Calculated properties

compound; space group; case; method; remark; result
IrNi2Si4; R-3m; -; r2SCAN meta-GGA; -; "elastic constant C33 381.7 GPa; elastic constant C44 103.2 GPa; Poisson's ratio (Hill average) 0.315; longitudinal speed of sound in a polycrystal 6.108 km/s; transverse speed of sound in a polycrystal 3.178 km/s; elastic Debye temperature 444.8 K"
Zr2Ti2W3N7; R3m, rhombohedral; -; HSE06 hybrid DFT; -; computed band gap 0.0 eV
Np (neptunium); P4/nmm, tetragonal; +2.4% biaxial strain parallel to (001); r2SCAN meta-GGA; -; lowest optical phonon at the zone centre (negative if imaginary) 71.14 cm⁻¹
PdCu2Zn2; R-3m; -; PET-OMat-S (machine-learned potential); -; volume 13 Å³ per atom
LuAg2O4; I41/a; -; r2SCAN meta-GGA; doubtful: the cells may be in different spin or electronic states, so their differences needn't come from the stated change; density of states within about 0.4 eV of the Fermi level 0.520 states/eV per atom
MoNi5; P-62m, hexagonal; pressure: 5 GPa; OFR2; -; volume 11 Å³ per atom
AuNiSn; P-62m; -; HSE06 hybrid DFT; -; volume 17 Å³ per atom
TiGeO4; I-4, tetragonal; +0.75% biaxial strain parallel to (001); r2SCAN meta-GGA; -; "energy relative to the unstrained cell 0.131 meV/atom; mean in-plane stress, positive in tension 0.138 GPa"